1. free-standing (001) slab of polar orthorhombic (Pca21) Hf0.5Zr0.5O2 with 6 cation layers, polar axis c, Hf and Zr in alternate planes, 1×2 cell, with 1 × (F⁻ added on the positive face and O replaced by F on the negative face) per 53 Å² cell: r2SCAN+rVV10 (remark: not checked against measurements) average bond length d_avg of F coordinated to 2 metal atoms at the surface with negative polarization charge 2.26 Å, average Bader charge of F bonded to 2 cations at the negative polar face -0.78 e, average bond length d_avg of O coordinated to 2 metal atoms at the surface with negative polarization charge 1.99 Å, average Bader charge of O bonded to 2 cations at the negative polar face -1.23 e, average bond length d_avg of O coordinated to 3 metal atoms at the surface with negative polarization charge 2.16 Å, average Bader charge of O bonded to 3 cations at the negative polar face -1.33 e
2. a free-standing (101) film of 6 cation layers cut from polar orthorhombic (Pmn21) HfO2, indexed on a 3.4 × 5.1 × 3.8 Å cell, with 1 × (F⁻ added on the positive face and O replaced by F on the negative face) per 26 Å² cell: r2SCAN+rVV10 (remark: not checked against measurements; it may have no barrier to the lower form; only metastable) mean d(M–F_2c) at the P⁺ surface 2.22 Å, ⟨q_Bader⟩ of F_2c at the positive polar surface -0.78 e, mean d(M–O_2c) at the P⁺ surface 1.97 Å, ⟨q_Bader⟩ of O_2c at the positive polar surface -1.26 e, mean d(M–O_4c) at the P⁺ surface 2.20 Å, ⟨q_Bader⟩ of O_4c at the positive polar surface -1.36 e
3. a free-standing (111) film of 4 cation layers cut from polar orthorhombic (Pca21) ZrO2, polar axis c, with 1 × (F⁻ added on the positive face and O replaced by F on the negative face) per 46 Å² cell: r2SCAN+rVV10 (remark: not checked against measurements) average bond length d_avg of F coordinated to 2 metal atoms at the surface with negative polarization charge 2.19 Å, average Bader charge of F bonded to 2 cations at the negative polar face -0.79 e, average bond length d_avg of O coordinated to 2 metal atoms at the surface with negative polarization charge 2.00 Å, average Bader charge of O bonded to 2 cations at the negative polar face -1.27 e, average bond length d_avg of O coordinated to 3 metal atoms at the surface with negative polarization charge 2.16 Å, average Bader charge of O bonded to 3 cations at the negative polar face -1.33 e